* gaseous Ta(NtBu)(OH)2, name: (tert-butylimido)dihydroxotantalum: ωB97X-D3(BJ) Hirshfeld atomic charge of Ta 0.66 e, sum of Hirshfeld atomic charges over the N-t-Bu ligand -0.30 e, charge on each hydroxyl ligand (Hirshfeld) -0.18 e, Ta Hirshfeld spin population 0.98, spin population on the N-t-Bu fragment from Hirshfeld analysis 0.00, Hirshfeld spin population on each OH ligand 0.01
* gaseous TaO(OH)2⁻, singlet, anion of: dihydroxooxotantalum: ωB97X-D3(BJ) Hirshfeld atomic charge of Ta 0.09 e, Hirshfeld charge on the terminal O atom bonded to the central Ta -0.53 e, charge on each hydroxyl ligand (Hirshfeld) -0.28 e
* gaseous Ta(NtBu)(NEt2)⁻, doublet, anion of: (tert-butylimido)(diethylamido)tantalum: ωB97X-D3(BJ) Hirshfeld atomic charge of Ta -0.06 e, sum of Hirshfeld atomic charges over the N-t-Bu ligand -0.57 e, diethylamido (NEt2) Hirshfeld group charge -0.37 e, Ta Hirshfeld spin population 0.98, spin population on the N-t-Bu fragment from Hirshfeld analysis -0.01, Hirshfeld spin population on the NEt2 ligand 0.03
* gaseous TaCl2(NMe2), name: dichloro(dimethylamido)tantalum: ωB97X-D3(BJ) (remark: a ground state's spin is unsure) Hirshfeld atomic charge of Ta 0.35 e, q_Hirshfeld per Cl atom -0.17 e, net Hirshfeld charge on the dimethylamide ligand -0.01 e
* gaseous TaCl4(dmp)⁺, doublet, cation of: tetrachloro(3-dimethylaminopropyl)tantalum: ωB97X-D3(BJ) (remark: the ion is at best metastable) Hirshfeld atomic charge of Ta 0.62 e, Hirshfeld q_min(Cl) -0.07 e, most positive Hirshfeld charge on a single Cl atom 0.00 e, Hirshfeld charge on the 3-dimethylaminopropyl ligand 0.56 e, Ta Hirshfeld spin population 0.14, lowest integrated spin density on a single Cl atom (Hirshfeld partitioning) 0.01
* gaseous Ta(NtBu)H3⁺, doublet, rearranged, cation of: (tert-butylimido)trihydridotantalum: ωB97X-D3(BJ) Hirshfeld atomic charge of Ta 0.92 e, Ta Hirshfeld spin population 0.97
* gaseous Ta(NtBu)(NMe2)⁺, doublet, cation of: (tert-butylimido)(dimethylamido)tantalum: ωB97X-D3(BJ) Hirshfeld atomic charge of Ta 0.85 e, sum of Hirshfeld atomic charges over the N-t-Bu ligand -0.03 e, net Hirshfeld charge on the dimethylamide ligand 0.18 e, Ta Hirshfeld spin population 1.01, spin population on the N-t-Bu fragment from Hirshfeld analysis -0.02, Hirshfeld spin on the dimethylamide ligand 0.00
* gaseous Ta(O)Me, name: methyloxotantalum: ωB97X-D3(BJ) Hirshfeld atomic charge of Ta 0.50 e, Hirshfeld atomic charge of O -0.38 e, q_Hirshfeld(CH₃) -0.12 e
* gaseous TaMe⁺, quartet, cation of: methyltantalum: ωB97X-D3(BJ) Hirshfeld atomic charge of Ta 0.95 e, q_Hirshfeld(CH₃) 0.05 e, Ta Hirshfeld spin population 2.94, spin population on the CH₃ ligand from Hirshfeld analysis 0.07
* gaseous TaEtCl4, name: tetrachloro(ethyl)tantalum: ωB97X-D3(BJ) Hirshfeld atomic charge of Ta 0.62 e, charge on the ethyl moiety from Hirshfeld population analysis -0.08 e, Hirshfeld q_min(Cl) -0.15 e, most positive Hirshfeld charge on a single Cl atom -0.11 e
* gaseous Ta(NtBu)(NEt2)2, name: (tert-butylimido)bis(diethylamido)tantalum: ωB97X-D3(BJ) Hirshfeld atomic charge of Ta 0.50 e, sum of Hirshfeld atomic charges over the N-t-Bu ligand -0.32 e, least positive Hirshfeld charge on one diethylamido ligand -0.12 e, most positive Hirshfeld charge on one diethylamido ligand -0.07 e, Ta Hirshfeld spin population 0.96, spin population on the N-t-Bu fragment from Hirshfeld analysis 0.00
* gaseous TaOI⁻, doublet, anion of: iodooxotantalum: ωB97X-D3(BJ) Hirshfeld atomic charge of Ta -0.13 e, Hirshfeld atomic charge of O -0.48 e, Hirshfeld atomic charge of I -0.38 e, Ta Hirshfeld spin population 0.98, O Hirshfeld spin population -0.02, I Hirshfeld spin population 0.04
* gaseous Ta(NtBu)⁺, singlet, cation of: (tert-butylimido)tantalum: ωB97X-D3(BJ) (remark: a ground state's spin is unsure) Hirshfeld atomic charge of Ta 0.94 e, sum of Hirshfeld atomic charges over the N-t-Bu ligand 0.06 e
* gaseous Ta(NEt2)⁻, quartet, anion of: (diethylamido)tantalum: ωB97X-D3(BJ) Hirshfeld atomic charge of Ta -0.61 e, diethylamido (NEt2) Hirshfeld group charge -0.38 e, Ta Hirshfeld spin population 2.89, Hirshfeld spin population on the NEt2 ligand 0.10
* gaseous TaCl2(NMe2)⁺, doublet, cation of: dichloro(dimethylamido)tantalum: ωB97X-D3(BJ) Hirshfeld atomic charge of Ta 0.80 e, q_Hirshfeld per Cl atom -0.01 e, net Hirshfeld charge on the dimethylamide ligand 0.23 e, Ta Hirshfeld spin population 1.00, unpaired spin population on each chlorine from Hirshfeld analysis 0.01, Hirshfeld spin on the dimethylamide ligand -0.02
* gaseous TaCpCl4, name: tetrachloro(cyclopentadienyl)tantalum: ωB97X-D3(BJ) Hirshfeld atomic charge of Ta 0.56 e, Hirshfeld charge of the cyclopentadienyl ligand 0.23 e, q_Hirshfeld per Cl atom -0.20 e
* gaseous TaCl4(OAc)⁻, doublet, anion of: (acetato)tetrachlorotantalum: ωB97X-D3(BJ) Hirshfeld atomic charge of Ta 0.45 e, Hirshfeld q_min(Cl) -0.34 e, most positive Hirshfeld charge on a single Cl atom -0.25 e, Hirshfeld charge on the acetato ligand -0.27 e, Ta Hirshfeld spin population 0.77, lowest integrated spin density on a single Cl atom (Hirshfeld partitioning) 0.02
* gaseous TaCl3I⁺, singlet, cation of: trichloroiodotantalum: ωB97X-D3(BJ) Hirshfeld atomic charge of Ta 0.66 e, q_Hirshfeld per Cl atom 0.04 e, Hirshfeld atomic charge of I 0.21 e
* gaseous Ta(OMe)5, name: pentamethoxotantalum: ωB97X-D3(BJ) Hirshfeld atomic charge of Ta 0.87 e, q_min (Hirshfeld, one OMe ligand) -0.18 e, highest Hirshfeld charge on a methoxy ligand -0.16 e
* gaseous TaO2F⁻, doublet, anion of: fluorodioxotantalum: ωB97X-D3(BJ) Hirshfeld atomic charge of Ta 0.42 e, q_Hirshfeld per O atom -0.55 e, Hirshfeld atomic charge of F -0.32 e, Ta Hirshfeld spin population 0.99, unpaired spin population on each oxygen from Hirshfeld analysis 0.00, F Hirshfeld spin population 0.01
* gaseous TaBr⁻, quartet, anion of: tantalum monobromide: ωB97X-D3(BJ) Hirshfeld atomic charge of Ta -0.55 e, Hirshfeld atomic charge of Br -0.45 e, Ta Hirshfeld spin population 2.90, Br Hirshfeld spin population 0.10
* gaseous TaO2H, name: hydridodioxotantalum: ωB97X-D3(BJ) Hirshfeld atomic charge of Ta 0.93 e, q_Hirshfeld per O atom -0.40 e, Hirshfeld atomic charge of H -0.12 e